Computed values

compound & case & theory & remark & result \\
\hline
amorphous In-Ga-Zn oxide (In:Ga:Zn = 4:2:3) & H atom (neighbours Ga at 1.73 Å (which has 4 O), In at 1.97 Å (5 O); nearest O at 2.65 and 2.66 Å) at an O vacancy holding one H (charge +1; as H on metal; the missing O was bonded to 2 In and 1 Ga; nearest metals Ga at 1.7 Å, In at 2.2 Å, In at 2.3 Å, Zn at 2.7 Å and Zn at 3.5 Å) & HSE06 on r²SCAN geometries & such values missed their lab check, which had only other elements; a learned potential made the glass & ²H NMR quadrupolar coupling parameter C_Q 0.057 MHz; EFG asymmetry parameter η 0.34 \\
conversion of cyclo[CH2CH2CH2CHCH]* to cyclo[CH2CH2CHCHCH]* + H* over Si-terminated t-MoSi2(112) (t = tetragonal) & - & harmonic transition-state theory on RPBE//rev-vdW-DF2 & - & log10 of the rate constant of the forward reaction in s⁻¹ at 200 °C 6.5; log10 of the rate constant of the forward reaction in s⁻¹ at 300 °C 7.8; log10 of the rate constant of the forward reaction in s⁻¹ at 400 °C 8.7; log10 of the probability of reaction per surface impingement from the gas at 300 °C -7.4 \\
gaseous Si(NMe2)(OEt)⁺ & doublet, cation of: (dimethylamido)(ethoxo)silicon & ωB97X-D3(BJ) & - & Hirshfeld charge of the silicon atom 0.67 e; q_Hirshfeld(NMe2) 0.22 e; q_Hirshfeld(OEt) 0.11 e; Hirshfeld spin population ρ_spin(Si) 0.74; Hirshfeld spin pop. on NMe2 0.11; Hirshfeld spin population on the ethoxy ligand 0.15 \\
rutile-type TiO2 with 1 Zr substituted for Ti per 8 formula units & strained (101) film, lattice-matched in plane to RuO2, P-1 structure & r²SCAN+rVV10 & not checked against measurements; for one orientation of the dopants & mean bond distance around Ti 1.943 Å; smallest nearest-neighbor distance around Ti 1.886 Å; Ti-site ECoN 5.9; maximum displacement of titanium atoms from their ideal sites 0.11 Å; mean bond distance around Zr 2.056 Å; smallest nearest-neighbor distance around Zr 2.029 Å \\